DFT results

formula & case & theory & remark & result \\
\hline
H-passivated Si(001)-(2×1) with one C atom immediately below the reaction site & reaction SiH2(g) + H* → SiH3* (insertion in a surface bond) at a surface Si atom, lateral cell area of 2.36 nm² & r2SCAN+rVV10 & a structure isn't fully relaxed & zero-point energy correction to the reaction energy from the separated reactants to the product 0.15 eV \\
splitting of surface-bound ZnCl into adsorbed zinc and chlorine atoms on Rh(111) & - & rev-vdW-DF2 & this method missed its lab check & intrinsic activation energy of the surface step, from the adsorbed reactant 0.18 eV \\
gas-phase reaction H2O + Si(NH2)4 → NH3 + Si(OH)(NH2)3 & second reactant: a molecular model of an amino group; surface modeled: silicon nitride & transition-state theory with Eckart tunneling on r2SCAN-D4//ωB97X-D3(BJ) & not checked against measurements & base-10 logarithm of the limiting high-pressure rate constant k$_{∞}$ in cm³ molecule⁻¹ s⁻¹ at 100 °C -22.1; base-10 logarithm of the limiting high-pressure rate constant k$_{∞}$ in cm³ molecule⁻¹ s⁻¹ at 200 °C -20.3; base-10 logarithm of the limiting high-pressure rate constant k$_{∞}$ in cm³ molecule⁻¹ s⁻¹ at 300 °C -19.1; base-10 logarithm of the limiting high-pressure rate constant k$_{∞}$ in cm³ molecule⁻¹ s⁻¹ at 400 °C -18.2 \\
amorphous InGaZnO$_{4}$ quenched at 3 K/ps & Zn atom (bonded to 4 O; 3.95 Å from the defect) at an O vacancy (charge 0; the missing O was bonded to 1 In, 1 Ga and 1 Zn; nearest metals Ga at 1.5 Å, Zn at 1.8 Å, In at 1.8 Å, In at 3.4 Å and Zn at 3.4 Å) & HSE06 on r2SCAN geometries & such values missed their lab check; a learned potential made the glass & ⁶⁷Zn C_Q -21.7 MHz \\
pristine (110) surface of NiAl & reaction MoO2Cl2 → MoOCl2* + O*, slab cell with a surface area of 0.92 nm² & RPBE//r2SCAN+rVV10 & r2SCAN+rVV10 missed its lab check on barriers; other bonds change too & transition-state level, with the zero of energy at the separated reactants -0.12 eV \\
Ru_Ni defect 0.5 Å beneath the Ni/Si-terminated (111) surface of NiSi & shortest axis b, longest axis c & rev-vdW-DF2 & - & Ru height above the topmost atoms of the clean surface -0.37 angstrom; distance of Ru from the ideal lattice position 0.16 angstrom; Ru–Si nearest-neighbour distance 2.31 angstrom; Ru–Ni nearest-neighbour distance 2.70 angstrom; partial charge on Ru from Bader analysis -0.86 e; maximum host-atom displacement 0.15 angstrom \\
cluster of 4 Pt atoms on the clean Ti termination of TiN(111) & lowest-energy structure found, unreacted with the surface & RPBE & the same calculation in r2SCAN+rVV10 missed its lab check; a larger cell may hold a lower, longer shape; the slab's magnetism may be an artefact & binding energy per atom relative to isolated adatoms (positive = bound) 0.08 eV; dissociation energy for loss of one atom as an isolated adatom 0.18 eV; excess energy per atom relative to the bulk metal -1.42 eV; binding energy per atom relative to free atoms (positive = bound) 6.25 eV; energy to split into supported clusters of 2 and 2 atoms 0.26 eV \\
Ga$_{2}$O$_{3}$ in the amorphous phase & Ga atom (neighbours O at 1.82, 1.84, 1.87 and 1.88 Å; nearest metal Ga at 2.91 Å; 4.51 Å from the defect) at an O vacancy (charge +1; the missing O was bonded to 4 Ga; nearest metals Ga at 1.7 Å, Ga at 2.1 Å, Ga at 2.2 Å, Ga at 2.3 Å and Ga at 3.3 Å) & HSE06 on r2SCAN geometries & not checked against measurements; a learned potential made the glass; this method's Ga and In couplings were 30 to 70% too small in two measured radicals; the isotropic part lacks core polarization; this form is never the stable one in HSE06 & A$_{iso}$(⁶⁹Ga) 56.0 MHz; principal ⁶⁹Ga hyperfine coupling constant of smallest magnitude 52.8 MHz; ⁶⁹Ga hyperfine coupling A$_{yy}$ (intermediate-magnitude principal value) 53.0 MHz; largest-magnitude ⁶⁹Ga A-tensor principal component 62.3 MHz \\
amorphous organosilicate dielectric (SiCOH) averaging 0.67 methyl groups per silicon atom (simulated as Si$_{27}$C$_{18}$O$_{45}$H$_{54}$) & reaction Si-CH3 + HCl → Si-Cl + CH4 of one molecule with one Si-CH3 bond, avg. over 3 typical bond sites & PBE0-D3(BJ) on r2SCAN+rVV10 geometries & the same calculation in r2SCAN+rVV10 missed its lab check on reaction energies; the glass is a bond-switching model & reaction energy (relative to the gas-phase molecule and pristine glass, by-product in the gas phase, negative if exothermic) -1.02 eV \\
the gas-phase dissociative ionization e⁻ + MoO2F → MoOF⁺ + O + 2 e⁻ & - & r2SCAN-D4//ωB97X-D3(BJ) & not checked against measurements & E$_{th}$ (thermochemical, 0 K) 15.10 eV \\
amorphous Si$_{3}$N$_{4}$ with surface densities of 4.3 NH$_{2}$ and 4.3 NH per nm² & reaction NH2* + Hacac → acac* + NH3 (Hacac = acetylacetone (enol)), slab cell with a surface area of 1.16 nm² & rev-vdW-DF2//r2SCAN+rVV10 & not checked against measurements; its edge-sharing tetrahedra may be unusually reactive; one patch of a glass that a learned potential made; the slab has a lower form & reaction energy including product desorption, relative to the separated reactants -0.37 eV \\
bare W(110) & reaction TiCl4 → TiCl2* + Cl* + Cl* (in which further bonds part too), 1.13 nm² cell, gas at 10 Pa & transition-state theory on optB88-vdW//r2SCAN+rVV10 & r2SCAN+rVV10 missed its lab check on sticking probabilities; an upper limit; no saddle was found; other bonds change too & log10 of the net rate per site in s⁻¹ at 150 °C, ignoring competing reactions 4.3; log10 of the net rate per site in s⁻¹ at 250 °C, ignoring competing reactions 4.2; log10 of the net rate per site in s⁻¹ at 350 °C, ignoring competing reactions 4.2; log10 of the net rate per site in s⁻¹ at 450 °C, ignoring competing reactions 4.2 \\
rocksalt-structured AlN with substitutional Sc at a cation fraction of 50% & fully relaxed, single Al$_{24}$Sc$_{24}$N$_{48}$ SQS & DFT-LDA & - & lattice parameter a 4.248 angstrom \\
bare, unpassivated (110) RuAl & Al atom (bonded to C and 2 Cl, and to 2 Ru and Al of the surface) of intact adsorbed AlMeCl2, adsorption density 1.00 nm⁻² & PBEsol ΔSCF on r2SCAN+rVV10 geometries & its lab check passed, but had no case like this; its calibration, in a metal, may not carry over; at best metastable, as a reacted form is lower & E$_{B}$(Al 2p3/2) (E$_{F}$ = 0, calibrated to one experimental line) 73.15 eV \\
gas-phase dissociative electron attachment e⁻ + Y(iPr-fmd)2 → Y(iPr-fmd) + iPr-fmd⁻ & iPr-fmd: N,N'-diisopropylformamidinato & PBE0-D3(BJ)//ωB97X-D3(BJ) & not checked against measurements & E$_{th}$ (thermochemical, 0 K) 2.91 eV \\
CCCCC adsorbed on Ru(10-15) & - & optB88-vdW//rev-vdW-DF2 & the same calculation in rev-vdW-DF2 missed its lab check & formation energy with CH$_{4}$(g) and H$_{2}$(g) as reference states 6.93 eV \\
the gas-phase ion-pair formation e⁻ + AlMe2(OSiMe3) → AlMe2⁺ + OSiMe3⁻ + e⁻ & - & r2SCAN-D4//ωB97X-D3(BJ) & not checked against measurements & E$_{th}$ (thermochemical, 0 K) 9.09 eV \\
gas-phase reaction Si(iBu)F3 → SiF3 + iBu & - & CCSD(T)//PBE0-D3(BJ) & - & bond dissociation enthalpy, ΔH_298 412.2 kJ/mol \\
reaction of surface-bound MoO$_{2}$(NH$_{2}$)Cl$_{2}$ with one hydrogen adatom that leaves MoO$_{2}$(NH$_{2}$)Cl and HCl adsorbed on the Mo/N-terminated (001) face of beta-phase Mo$_{2}$N & - & optB88-vdW//rev-vdW-DF2 & the same calculation in rev-vdW-DF2 missed its lab check; close to its periodic image, so may depend on the cell's size; only an estimate, as no saddle converged & reaction barrier referenced to the separately adsorbed reactants 1.68 eV \\
amorphous multicomponent oxide with In, Ga and Zn cations in a mole ratio of 1:2:1 & Zn atom (neighbours O at 1.90, 1.94 and 2.00 Å; nearest metal Ga at 2.85 Å; 1.85 Å from the defect) with the most spin in its sphere at an O vacancy (charge +1; the missing O was bonded to 1 Ga and 3 Zn; nearest metals Zn at 1.8 Å, Zn at 1.8 Å, Zn at 2.1 Å, Ga at 2.7 Å and In at 3.5 Å) & HSE06 on r2SCAN geometries & a learned potential made the glass; it may ionize in a larger cell; this form is never the stable one in HSE06 & l = 0 component of the spin population in the atom's PAW augmentation sphere 0.060 electrons; on-site p spin magnetisation within the PAW radius 0.048 electrons; d-projected spin population within the atomic PAW sphere 0.008 electrons \\
gaseous RuHF3⁻ & quartet, anion of: trifluorohydridoruthenium & ωB97M-V//ωB97X-D3(BJ) & - & electronic energy difference E(doublet) − E(quartet) 0.31 eV \\
third transition state in the aqueous cleavage of the Ge-O bond of GeCl(OH)2-OGeH3 (a cluster model of GeO2) by F⁻ & 3 further explicit waters, etchant at 1 mol/L, associative path; at this point: 2 H transfers & B3LYP-D4/C-PCM & - & interatomic distance r(Ge-O) for the bond to the departing group 1.891 angstrom; magnitude of the unstable-mode frequency 285 cm-1 \\
the reactant complex of the gas-phase reaction HfCpCl3 + Si(OSiH3)3 → HfCpCl2 + SiCl(OSiH3)3 & doublet; second reactant: a molecular model of an E′ centre, which is a threefold Si with an unpaired electron; surface modeled: silica & PBE0-D3(BJ)//ωB97X-D3(BJ) & not checked against measurements; strong spin-orbit coupling is left out & ΔH(298 K) relative to separated reactants -63.2 kJ/mol \\
the reaction C2H2* → 2 CH* on Si-terminated tetragonal MoSi2(112) precovered with 7.3 Si per nm² & 1.24 nm² cell & harmonic transition-state theory on optB88-vdW//rev-vdW-DF2 & the same calculation in rev-vdW-DF2 missed its lab check on clean surfaces' barriers; the barrier may be too high, as the path starts above the reactants' lowest state; the surface itself rearranges; counts from the reactant's rearranged layer; the top may be too high, as its layer is in a higher form than the reactant's; the search may have missed a lower arrangement of the layer & log10 of the reverse rate constant in s⁻¹ at 300 °C, per site at unit coverages -1.3; log10 γ at 300 °C, γ = reaction probability per gas-surface collision -0.1 \\